Computed values

With PBEsol, we obtain for Ba4Zr3TiO12 (space group P4/mmm) an enthalpy of formation of -3.3 eV/atom.
Calculations on CdNaO2 (space group P4/mmm) with LDA (remark: doubtful: it includes the strain energy of another functional's geometry) yield an enthalpy of formation of -1.1 eV/atom.
With LAK, we obtain for WReS2Te2 (space group Pmn21) (remark: doubtful: it includes the strain energy of another functional's geometry) an enthalpy of formation of -0.3 eV/atom.
Calculations on NbWGeSi3 (space group Cm) with LAK yield an enthalpy of formation of -0.2 eV/atom.
Calculations on MnNiAgGe (space group F-43m) with PET-OMat-S (machine-learned potential) yield an enthalpy of formation of 0.1 eV/atom.
With PBE+U, we obtain for Gd8CoAl3 (space group P63mc) an enthalpy of formation of -0.2 eV/atom.
Calculations on Al3PSb2 (space group Imm2) with PET-OMat-S (machine-learned potential) yield an enthalpy of formation of -0.3 eV/atom.
Calculations on InAlP2 (space group P-4m2) with PBE yield an enthalpy of formation of -0.4 eV/atom.
Calculations on HfZr2TiN4 (space group Imma) (Imma order with 62% unlike pairs) with LDA (remark: doubtful: it includes the strain energy of another functional's geometry) yield an enthalpy of formation of -2.1 eV/atom.
Calculations on Ti2HgN2 (space group P4mm) with PBEsol (remark: doubtful: it relaxed to a cell whose proportions differ from the given one's by over 8%) yield an enthalpy of formation of -1.2 eV/atom.
With PBE, we obtain for InSr2VO6 (space group P4/mmm) an enthalpy of formation of -2.3 eV/atom.
Calculations on PdNi3Si4 (space group Pmc21) with SevenNet-l3i5 (machine-learned potential) yield an enthalpy of formation of -0.5 eV/atom.